{"compound": "tetragonal BeCdO2", "space_group": "I-42d", "system": "(1 1 0)-oriented surface, slab thickness = 8.2 Å", "method": "DFT-HSE06", "calculated smallest direct gap [eV]": 3.267}
{"compound": "WCr2", "system": "(001) film, about 13 Å thick, with Mo for the outermost Cr", "method": "PBEsol+DMFT", "largest lasting moment of a d shell in the paramagnet [μB]": 0.167, "largest instantaneous moment of a d shell [μB]": 1.907, "mass enhancement of the quasiparticles": 1.165}
{"compound": "orthorhombic Ba2IrO3", "space_group": "Immm", "system": "(0 1 0)-oriented surface, slab thickness = 6.0 Å", "method": "DFT-r2SCAN", "surface energy [J/m²]": 1.29}
{"compound": "cubic V6PtGa", "space_group": "Pm-3", "system": "neutral vacancy on the Pt sublattice, 32 atoms/cell", "method": "WC", "density of states within about 0.4 eV of the Fermi level [states/eV per atom]": 1.298}
{"compound": "rhombohedral HfSnS2", "space_group": "R-3m", "system": "neutral vacancy on the Hf sublattice, 36 atoms/cell", "method": "DFT-PBEsol", "mean outward shift of the defect site's first shell of neighbours [Å]": -0.025, "largest shift of a host atom [Å]": 0.217}
{"compound": "Mo4S5Se2Te", "system": "freestanding sheet", "method": "DFT (LDA)", "calculated widest gap near the Fermi level [eV]": 1.464, "calculated gap between filled and empty levels [eV]": 1.464}
{"compound": "Rh2AgZn3", "space_group": "Cmmm", "system": "neutral Ag vacancy, 24-atom cell, from the pure elements", "method": "PET-OMAD-S (machine-learned potential)", "formation energy [eV]": 0.56}
{"compound": "monoclinic In6P2As3Sb", "space_group": "P2/m", "system": "neutral vacancy on the As sublattice (site 1 of 2), 24 atoms per supercell, pure elements as reference", "method": "PET-OMAD-S (machine-learned potential)", "formation energy [eV]": 0.72}